Simulation summary

With DFT (r2SCAN), we obtain for neutral tin on the gallium site ($\mathrm{Sn_{Ga}}$) in SnGa$_2$La$_5$ [I4/mcm] (32-site supercell) an electronic DOS in a window of about ±0.4 eV centered on the Fermi energy of 0.960 states/eV per atom. Calculations on a neutral nitrogen interstitial ($\mathrm{N_{i}}$) in Nb$_3$TiC$_3$ [R3m] (28-site supercell) with HISS yield an electronic DOS in a window of about ±0.4 eV centered on the Fermi energy of 0.236 states/eV per atom. With DFT (PBEsol), we obtain for a neutral Ni vacancy in VRuCoNi [Pmmm] (32-atom cell) an electronic DOS in a window of about ±0.4 eV centered on the Fermi energy of 0.988 states/eV per atom, a near-E$_F$ spin polarization of -5.95 %, a total magnetization of the cell of 5.721 μ_B and a highest spin magnetic moment among all atomic sites of 0.671 μ_B. With DFT (r2SCAN), we obtain for GaIr$_3$Sc$_2$ [P-3m1] an electronic DOS in a window of about ±0.4 eV centered on the Fermi energy of 0.147 states/eV per atom. Calculations on a substitutional yttrium impurity at the scandium site ($\mathrm{Y_{Sc}}$) in Sc$_2$MgSi$_2$ [P4/mbm] (substitution level 1/12) with hybrid DFT (HSE06) yield an electronic DOS in a window of about ±0.4 eV centered on the Fermi energy of 0.272 states/eV per atom. Calculations on Al$_3$RhTa$_2$ [P6$_3$/mmc] with r2SCAN+SOC yield an electronic DOS in a window of about ±0.4 eV centered on the Fermi energy of 0.550 states/eV per atom. With r2SCAN+SOC, we obtain for Pb substituting for In (next to 4 Ga and 8 In) in In6GaBi [P4/mmm] (1 in 24) an electronic DOS in a window of about ±0.4 eV centered on the Fermi energy of 0.459 states/eV per atom. Calculations on MnFe14Co [Cmmm] with DFT (r2SCAN) yield an electronic DOS in a window of about ±0.4 eV centered on the Fermi energy of 0.697 states/eV per atom, a near-E$_F$ spin polarization of -56.87 % and a highest spin magnetic moment among all atomic sites of 3.362 μ_B. With DFT (r2SCAN), we obtain for LaPdGa5 [P4/mmm] an electronic DOS in a window of about ±0.4 eV centered on the Fermi energy of 0.393 states/eV per atom. With r2SCAN+D3(BJ), we obtain for Se substituting for N in Hf5BN4 [I4/m] (1 in 12) an electronic DOS in a window of about ±0.4 eV centered on the Fermi energy of 0.252 states/eV per atom. With DFT (r2SCAN), we obtain for a neutral zinc vacancy defect ($\mathrm{v_{Zn}}$) (site 4 of 5) in Zn$_7$AuY$_2$ [P-4m2] (30-site supercell) an electronic DOS in a window of about ±0.4 eV centered on the Fermi energy of 0.506 states/eV per atom. With DFT (PBEsol), we obtain for a substitutional strontium impurity at the barium site ($\mathrm{Sr_{Ba}}$) in SnIn$_4$Zn$_3$Ba$_2$ [P-4m2] (doped with 25% strontium) (remark: doubtful: the k-mesh, or the interpolation on it, may be too coarse) an electronic DOS in a window of about ±0.4 eV centered on the Fermi energy of 0.349 states/eV per atom. With hybrid DFT (HSE06), we obtain for a substitutional yttrium impurity at the calcium site ($\mathrm{Y_{Ca}}$) in Cu$_4$MgCa$_2$Si$_3$ [C222] (substitution level 1/6) an electronic DOS in a window of about ±0.4 eV centered on the Fermi energy of 0.339 states/eV per atom. With r2SCAN+SOC, we obtain for a neutral native indium interstitial ($\mathrm{In_{i}}$) in In$_7$Te [Fm-3m] (32-site supercell) an electronic DOS in a window of about ±0.4 eV centered on the Fermi energy of 0.416 states/eV per atom. Calculations on a neutral barium vacancy defect ($\mathrm{v_{Ba}}$) (4-fold site) in InMgBa$_4$ [P4/mmm] (24-site supercell) with WC yield an electronic DOS in a window of about ±0.4 eV centered on the Fermi energy of 0.979 states/eV per atom. Calculations on Ga$_2$Ta$_4$N [Pbam] with vdW-DF-C09 yield an electronic DOS in a window of about ±0.4 eV centered on the Fermi energy of 0.395 states/eV per atom. With OFR2, we obtain for Al substituting for Zn in RuCu3Zn4 [P4/mmm] (1 in 16) an electronic DOS in a window of about ±0.4 eV centered on the Fermi energy of 0.381 states/eV per atom. With rVV10, we obtain for a substitutional tantalum impurity at the niobium site ($\mathrm{Ta_{Nb}}$) (site 1 of 2) in WNbS$_4$ [Cm] (substitution level 1/6) an electronic DOS in a window of about ±0.4 eV centered on the Fermi energy of 0.372 states/eV per atom. With HSE12s, we obtain for a neutral Co vacancy in Co4PdSe8 [I-4m2] (26-atom cell) an electronic DOS in a window of about ±0.4 eV centered on the Fermi energy of 0.327 states/eV per atom. With vdW-DF3-opt2, we obtain for a neutral boron interstitial ($\mathrm{B_{i}}$) in Ga$_{12}$Mg [Im-3] (52-site supercell) an electronic DOS in a window of about ±0.4 eV centered on the Fermi energy of 0.398 states/eV per atom. Calculations on ReMo$_3$Se$_8$ [Imm2] with r2SCAN+D3(BJ) yield an electronic DOS in a window of about ±0.4 eV centered on the Fermi energy of 0.229 states/eV per atom. Calculations on a substitutional antimony impurity at the silicon site ($\mathrm{Sb_{Si}}$) (site 4 of 4) in Ni$_3$Co$_5$Si$_4$ [Pm] (substitution level 1/8) with DFT (PBEsol) yield an electronic DOS in a window of about ±0.4 eV centered on the Fermi energy of 0.826 states/eV per atom. Calculations on a substitutional silicon impurity at the carbon site ($\mathrm{Si_{C}}$) (next to 3 Ta and 3 V) in VTaHfC$_2$ [R3m] (substitution level 1/14) with hybrid DFT (HSE06) (remark: doubtful: the average over energy may be far from the value at the Fermi level itself, and can even change the other way) yield an electronic DOS in a window of about ±0.4 eV centered on the Fermi energy of 0.363 states/eV per atom. Calculations on RuB2 [Pmmn] with DFT (LDA) yield an electronic DOS in a window of about ±0.4 eV centered on the Fermi energy of 0.258 states/eV per atom. With optB88-vdW, we obtain for a neutral Ta vacancy in HfZr2TaN4 [P3m1] (32-atom cell) an electronic DOS in a window of about ±0.4 eV centered on the Fermi energy of 0.315 states/eV per atom. With DFT (r2SCAN), we obtain for a substitutional niobium impurity at the hafnium site ($\mathrm{Nb_{Hf}}$) in SnZrHf [P31m] (substitution level 1/9) an electronic DOS in a window of about ±0.4 eV centered on the Fermi energy of 0.503 states/eV per atom. With r2SCAN+D3(BJ), we obtain for Ga$_3$PdMg$_2$ [P6$_3$/mmc] (remark: doubtful) an electronic DOS in a window of about ±0.4 eV centered on the Fermi energy of 0.258 states/eV per atom. Calculations on a neutral Zn-on-Ca antisite in CaZnSi [P63/mmc] (24-atom cell) with hybrid DFT (HSE06) (remark: doubtful: the average over energy may be far from the value at the Fermi level itself, and can even change the other way) yield an electronic DOS in a window of about ±0.4 eV centered on the Fermi energy of 0.130 states/eV per atom. Calculations on W$_3$IrO$_8$ [Immm] with DFT (r2SCAN) yield an electronic DOS in a window of about ±0.4 eV centered on the Fermi energy of 0.467 states/eV per atom. Calculations on Pd2AgZn [Fm-3m] with HISS yield an electronic DOS in a window of about ±0.4 eV centered on the Fermi energy of 0.165 states/eV per atom. With optB88-vdW, we obtain for a substitutional tantalum impurity at the tungsten site ($\mathrm{Ta_{W}}$) in tungsten diarsenide (WAs$_2$) [C2/m] (doped with 8.33% tantalum) an electronic DOS in a window of about ±0.4 eV centered on the Fermi energy of 0.427 states/eV per atom. With DFT (PBEsol), we obtain for ordered YAs$_{0.75}$Sb$_{0.25}$ [Cmmm] an electronic DOS in a window of about ±0.4 eV centered on the Fermi energy of 0.143 states/eV per atom.